Simulation summary

| Crystal | Case | Method | Remark | ¹¹⁵In quadrupolar coupling constant C_Q [MHz] |
|---|---|---|---|---|
| amorphous InGaZnO_x (In/Ga/Zn molar ratio 10/1/1) | In atom (bonded to 6 O at 2.11 to 2.26 Å), defect-free, melt-quenched sample 7 | LAK on r2SCAN geometries | such values missed their lab check, which had only other elements; a learned potential made the glass | -95 |